Calculated properties

Within HSE06-D3(BJ)//r²SCAN+rVV10, the ligand transfer O* + Hacac → O-H* + acac*, which hands acac to a top In atom (originally bonded to 5 O) on clean In$_2$O$_3$(111), bixbyite (D5_3) structure (1.78 nm² slab cell) (remark: not checked against measurements) is found to have an intrinsic activation energy (relative to the adsorbed reactant) of 0.25 eV, an E$_{TS}$ relative to the separated reactants of -1.15 eV, an activation barrier in the reverse direction of 0.68 eV and an effective activation energy E$_a$,eff (largest uphill climb from any state to a later one) of 0.25 eV. O vacancy in the vicinity of the a-Al$_2$O$_3$/a-HfO$_2$ interface (a-Al$_2$O$_3$ side, 4.2 Å from interface 2, site with 3 Al nearest neighbors) was studied in TASK (remark: one site in one model; shallow levels aren't counted; a nearby site is lower; a lower state of another sort isn't counted; a lower structure may be missing), where its most stable defect charge state with the Fermi energy at the amorphous HfO$_2$ valence-band edge equals 2 e and its most stable charge state when E$_F$ lies at the CBM of a-HfO$_2$ equals 0.00 e. Within r²SCAN+rVV10, (cyclopentadienyl)tris(dimethylamido)hafnium adsorbed on a full inhibitor layer of CF3COOH (bound by CF3COOH → C2O2F3* + ½ H2; 6.3 per nm²), less one molecule per cell, on bare Ru(0001) surface (in-plane cell area 1.57 nm²) (remark: not checked against measurements; the adsorbed precursor is ionized, so this holds only at about one per cell) is found to have an energy of molecular adsorption, with negative values meaning bound of -0.93 eV. Within r2SCAN, an O atom (bonded to 1 In and 3 Zn; 2.57 Å from the defect) at interstitial H (charge +1; as a hydroxyl; nearest metals Zn at 2.5 Å, Zn at 2.5 Å, Zn at 2.6 Å, Zn at 2.6 Å and Zn at 2.6 Å) in amorphous In-Zn oxide (In:Zn = 1:3) (remark: such values missed their lab check; a learned potential made the glass; includes a lasting rearrangement of the glass) is found to have a C_Q(¹⁷O) of 2.77 MHz and an electric field gradient asymmetry parameter of 0.39. Within r²SCAN+rVV10, BCl$_3$ adsorbed on the clean W(110) surface (molecular adsorption, coverage 0.88 nm⁻²) (remark: at best metastable, as a reacted form is lower in r2SCAN+rVV10) is found to have a net QTAIM charge of the adsorbate of -0.93 e and a change in surface work function due to the adsorbate of -0.38 eV. Within r²SCAN-D4/SMD//B3LYP-D4, the aqueous cleavage of the In-N bond of In(OH)F(H2O)-NHIn(OH)2(H2O) (a cluster model of InN) by F⁻ (3 further explicit waters, etchant at 1 mol/L, a path on which the metal first binds the new group) (remark: this method missed its lab check; the metal has fewer neighbors than in many solids, so may react far more easily than its film; the metal may hold too few waters; ωB97M-V's barriers on metals are below measured ones; forms with a further bridge, which can be much lower, were left out) is found to have a free energy of activation ΔG$_{act}$ (25 °C, max. rise from reactants or any prior minimum) of 61.6 kJ mol⁻¹ and a lg(k/s⁻¹) per bond from Eyring theory at 25 °C and c(etchant) = 1 mol/L of 2.0. Within r2SCAN, P63mc GaN containing 2.7×10²¹ cm⁻³ of Zn_Ga substitutional defects (6.25% of Ga sites) (neutral dopants on a regular lattice, r2SCAN cell of the dopant-free crystal, SOC off) (remark: not checked against measurements) is found to have an ε$_v$ − ε$_F$ for the undoped host with a jellium background at matched hole concentration of 0.266 eV. A surface Si atom (bonded to 3 Si, and to Si of the adsorbate; 0.4 Å below the adsorbate-free surface's top heavy atom) beside intact adsorbed SiH2(NMe2)2 on clean Si(100)-p(2×2) surface with asymmetric dimers (adsorbate coverage of 0.85 per nm²) was studied in r²SCAN ΔSCF on r²SCAN+rVV10 geometries (remark: its lab check passed, but had no case like this; partly dissociated, with a bond stretched by over 18%), where its E$_B$(Si 2p3/2) (adsorbate-free surface E$_{vac}$ = 0, calibrated to one experimental line) equals 104.18 eV, its Si 2p3/2 binding energy shift relative to the substrate peak equals -0.07 eV, its Si 2p3/2 initial-state shift vs. the substrate line equals -0.09 eV and its ΔBE_final(Si 2p3/2) vs. substrate peak equals 0.02 eV. Within transition-state theory on optB88-vdW//r²SCAN+rVV10, the reaction [C5H7O2]* + MoCl5 → Cl* + [C5H7O2]MoCl4* at a full inhibitor layer of acetylacetone (enol) (bound by Hacac + OH* → C5H7O2* + H2O; 3.6 per nm²), less one molecule per cell, on amorphous Al$_2$O$_3$ surface bearing 7.2 OH groups per nm² (1.11 nm² supercell, gas pressure 10 Pa) (remark: not checked against measurements; an unconfirmed saddle; one patch of a glass that a learned potential made; the slab has a lower form; with estimated vibrations) is found to have a log10 of the surface reaction rate constant relative to the adsorbed state, k in s⁻¹, T = 400 °C of -1.8. A freestanding 0.47 nm thick membrane with (10$\bar{1}$0) surface orientation, made of osmium (space group P6$_3$/mmc) (4 atomic layers thick, both Os surface layers 0.79 Å above the subsurface layer as cut, current in the [0001] direction at 300 K) was studied in r2SCAN (remark: not checked against measurements), where its ballistic conductance per unit width equals 10.0 G₀/nm, its ballistic conductance normalised to cross-sectional area equals 1.64 ×10¹⁵ S/m², its area-normalized ballistic conductance relative to bulk equals 1.14 and its σ/σ$_{bulk}$ in the constant relaxation time approximation with τ = τ$_{bulk}$ equals 0.767. Within ωB97M-V//ωB97X-D3(BJ), the polar dissociation of an isolated C$_6$F$_6$ molecule to C$_6$F$_5$⁺ and F⁻ by electron impact (parent molecule: hexafluorobenzene) (remark: not checked against measurements; a ground state's spin is unsure; spin-contaminated) is found to have an E$_{th}$ (thermochemical, 0 K) of 11.60 eV. Within scalar-relativistic CCSD(T), an isolated neutral Ne–Ag atom pair (lowest potential curve found, separated-atom asymptote set to zero) (remark: not checked against measurements) is found to have an interaction potential at an internuclear distance of 0.5 Å of 932.7 eV, an interaction potential at an internuclear distance of 0.6 Å of 520.7 eV, an interaction potential at an internuclear distance of 0.7 Å of 308.8 eV, an interaction potential at an internuclear distance of 0.8 Å of 191.4 eV, an interaction potential at an internuclear distance of 0.9 Å of 122.1 eV and an interaction potential at an internuclear distance of 1 Å of 79.20 eV.